First-principles data

PBEsol run on WMoRu2 [Cmmm], on the lattice of WMoPt2 finished: electronic density of states near the Fermi level (within about 0.2 eV) = 1.196 states/eV per atom, mean magnitude of the group velocity on the Fermi surface = 4.452 10⁵ m/s, ħω_p (directional average) = 8.598 eV, (ρλ)_avg over directions = 4.360 10⁻¹⁶ Ω m²
MS0 run on TiNb2Cr [P4/mmm], on the lattice of TiV2Cr finished: electronic density of states near the Fermi level (within about 0.2 eV) = 0.949 states/eV per atom, mean magnitude of the group velocity on the Fermi surface = 4.844 10⁵ m/s
r²SCAN run on V5Mg [Cmmm], on the lattice of V5Al finished: electronic density of states near the Fermi level (within about 0.2 eV) = 1.013 states/eV per atom
MS-PBEl run on Au3In [Pmm2] finished: electronic density of states near the Fermi level (within about 0.2 eV) = 0.276 states/eV per atom, mean magnitude of the group velocity on the Fermi surface = 11.58 10⁵ m/s
PBEsol run on Mn2CoGa [F-43m], +2.4% biaxial strain in the (001) plane (remark: doubtful) finished: electronic density of states near the Fermi level (within about 0.2 eV) = 0.320 states/eV per atom, mean magnitude of the group velocity on the Fermi surface = 1.702 10⁵ m/s, DOS spin polarization near EF = 71.79 %, maximum site-projected spin moment = 2.673 Bohr magnetons, strain-induced change in total energy = 9.382 meV atom⁻¹, ⟨σ∥⟩ (tension positive) = 5.522 GPa
HSE06 run on NiCu3In2 [P-3m1], +2.4% biaxial strain in the (10-10) plane, other dimensions held finished: electronic density of states near the Fermi level (within about 0.2 eV) = 0.266 states/eV per atom, strain-induced change in total energy = 12.40 meV atom⁻¹, ⟨σ∥⟩ (tension positive) = 5.270 GPa
HISS run on nickel germanide [P4/nmm] finished: electronic density of states near the Fermi level (within about 0.2 eV) = 0.215 states/eV per atom, mean magnitude of the group velocity on the Fermi surface = 8.710 10⁵ m/s
PBEsol+SOC run on VSb2 [I4/mcm] finished: electronic density of states near the Fermi level (within about 0.2 eV) = 0.877 states/eV per atom
PBEsol run on Cd2MgSe2Te [Immm], on the lattice of Pb2MgSe2Te finished: electronic density of states near the Fermi level (within about 0.2 eV) = 0.165 states/eV per atom
HSE03+SOC run on CaTaIr [P4/nmm] finished: electronic density of states near the Fermi level (within about 0.2 eV) = 0.629 states/eV per atom
PBEsol run on Si2CGe [P-4m2] finished: electronic density of states near the Fermi level (within about 0.2 eV) = 0.216 states/eV per atom, mean magnitude of the group velocity on the Fermi surface = 5.286 10⁵ m/s, ħω_p (directional average) = 3.486 eV, ab-plane unscreened plasma frequency = 3.829 eV, Drude plasma energy ħω_p along the c axis = 2.674 eV, (ρλ)_avg over directions = 23.68 10⁻¹⁶ Ω m²
r²SCAN run on V2Au [C2/m] finished: electronic density of states near the Fermi level (within about 0.2 eV) = 0.941 states/eV per atom
HSE06 run on CuSnBi [P63mc] finished: electronic density of states near the Fermi level (within about 0.2 eV) = 0.377 states/eV per atom
HSE06 run on SrMg4 [I4/m] finished: electronic density of states near the Fermi level (within about 0.2 eV) = 0.421 states/eV per atom
r²SCAN run on Sc3Pd2Ag [P4/mmm] finished: electronic density of states near the Fermi level (within about 0.2 eV) = 0.663 states/eV per atom
PBEsol run on Cu3Sc [I4/mmm] finished: electronic density of states near the Fermi level (within about 0.2 eV) = 0.451 states/eV per atom, mean magnitude of the group velocity on the Fermi surface = 5.008 10⁵ m/s, ħω_p (directional average) = 4.976 eV, ab-plane unscreened plasma frequency = 5.480 eV, Drude plasma energy ħω_p along the c axis = 3.773 eV, (ρλ)_avg over directions = 11.37 10⁻¹⁶ Ω m²
mBEEF run on Pt2MgGa [P4/mmm], on the lattice of Pt2AgGa finished: electronic density of states near the Fermi level (within about 0.2 eV) = 0.219 states/eV per atom
PBEsol run on TiNiAs [P63/mmc], on the lattice of HfNiAs finished: electronic density of states near the Fermi level (within about 0.2 eV) = 0.840 states/eV per atom, maximum site-projected spin moment = 0.000 Bohr magnetons
HSE06 run on RuCo8 [I4/mmm] (remark: doubtful: the cell isn't fully relaxed) finished: electronic density of states near the Fermi level (within about 0.2 eV) = 0.300 states/eV per atom, DOS spin polarization near EF = -30.62 %, maximum site-projected spin moment = 2.190 Bohr magnetons
vdW-DF3-opt2 run on AuAs [I4/mmm] finished: electronic density of states near the Fermi level (within about 0.2 eV) = 0.397 states/eV per atom, mean magnitude of the group velocity on the Fermi surface = 9.754 10⁵ m/s
PBEsol run on FeCo2Pb [Fm-3m], on the lattice of FeCo2Ge finished: electronic density of states near the Fermi level (within about 0.2 eV) = 1.547 states/eV per atom, mean magnitude of the group velocity on the Fermi surface = 1.780 10⁵ m/s, DOS spin polarization near EF = -75.15 %, maximum site-projected spin moment = 2.612 Bohr magnetons
HSE06 run on ZrRhNiGa [F-43m] finished: electronic density of states near the Fermi level (within about 0.2 eV) = 0.577 states/eV per atom, mean magnitude of the group velocity on the Fermi surface = 4.682 10⁵ m/s, C11 = 167.1 GPa, C12 = 185.3 GPa, C44 = 45.72 GPa
r²SCAN run on Sc3SiTe2 [Immm] finished: electronic density of states near the Fermi level (within about 0.2 eV) = 0.398 states/eV per atom
rMS-RPBEl run on BaPt2Cd [R-3m] finished: electronic density of states near the Fermi level (within about 0.2 eV) = 0.477 states/eV per atom, mean magnitude of the group velocity on the Fermi surface = 6.635 10⁵ m/s
LAK run on Nb2Ni [I4/mcm], +2.4% biaxial strain in the (100) plane finished: electronic density of states near the Fermi level (within about 0.2 eV) = 1.021 states/eV per atom
PBEsol run on WMoIrPt [Pmmm] finished: electronic density of states near the Fermi level (within about 0.2 eV) = 0.605 states/eV per atom, mean magnitude of the group velocity on the Fermi surface = 4.848 10⁵ m/s, G_Hill = 193.8 GPa, modulus of elasticity (Hill average) = 487.5 GPa, Poisson's ratio (Voigt–Reuss–Hill average) = 0.258, aggregate compressional wave velocity VP = 5.630 km s⁻¹
HISS run on Sr2ZnCd3Sn2Si2 [C2] finished: electronic density of states near the Fermi level (within about 0.2 eV) = 0.176 states/eV per atom
PBEsol run on Mo3Ni2 [C2/m] finished: electronic density of states near the Fermi level (within about 0.2 eV) = 0.523 states/eV per atom, G_Hill = 104.6 GPa, modulus of elasticity (Hill average) = 277.3 GPa, Poisson's ratio (Voigt–Reuss–Hill average) = 0.326, aggregate compressional wave velocity VP = 6.318 km s⁻¹, transverse sound velocity vt of the polycrystalline aggregate = 3.210 km s⁻¹
vdW-DF-cx run on V2In [I4/mmm], +1.5% uniaxial strain along [001] finished: electronic density of states near the Fermi level (within about 0.2 eV) = 0.708 states/eV per atom, mean magnitude of the group velocity on the Fermi surface = 3.498 10⁵ m/s, strain-induced change in total energy = 1.810 meV atom⁻¹, uniaxial tensile stress (negative in compression) = 2.479 GPa
HSE06 run on Zr2TaSi2 [P4/mbm] finished: electronic density of states near the Fermi level (within about 0.2 eV) = 0.300 states/eV per atom
LDA run on CoPt2Pd [P4/mmm] finished: electronic density of states near the Fermi level (within about 0.2 eV) = 1.135 states/eV per atom, mean magnitude of the group velocity on the Fermi surface = 3.759 10⁵ m/s, DOS spin polarization near EF = -13.26 %, maximum site-projected spin moment = 1.833 Bohr magnetons
r²SCAN run on Sn5Pb2Si3 [R3m] finished: electronic density of states near the Fermi level (within about 0.2 eV) = 0.325 states/eV per atom